[GGA-PBEsol] LaY2Li2Ag in I4mm: formation energy = -0.01 eV atom⁻¹
[r²SCAN] InSc₃Y₂N₆ in P2/m, No. 10, neutral N vacancy (next to 1 In, 3 Sc and 2 Y), 24-atom cell: mean radial shift ⟨Δr⟩ of the defect's first neighbours (negative if inward) = 0.053 Å, displacement d_max of the most displaced host atom = 0.187 Å
[r²SCAN] Sn₂Au₉Ca₃ in C2/m, No. 12, Sc substitutional on Ca (18-fold site), 1 in 6: cell parameter a = 13.44 Å, b-axis lattice constant = 11.53 Å, unit-cell edge length c = 3.997 Å, mean dopant–neighbour distance over the 18 closest atoms = 3.487 Å, ΔV_atom/V_atom = -3.153 %
[PET-OMat-S (machine-learned potential)] LaScP in I4/mmm, (100) surface, 6.3 Å film: surface energy γ = 0.83 J m-2
[HSEsol] BaAs2Te2Se6 in P-1, (110) surface, 8.6 Å film: E_vac − E_CBM = 3.63 eV
[HSE] MoO₂Cl₂, 2D sheet: E_vac − E_CBM = 5.64 eV
[r²SCAN] CaRh3Sn2 in P6mm, neutral Ca vacancy, 36-atom cell: mean radial shift ⟨Δr⟩ of the defect's first neighbours (negative if inward) = 0.080 Å, displacement d_max of the most displaced host atom = 2.459 Å
[r²SCAN] Li4Ba2SrCaBi4 in C2/m (remark: doubtful): conduction-band effective mass = 0.37 m_0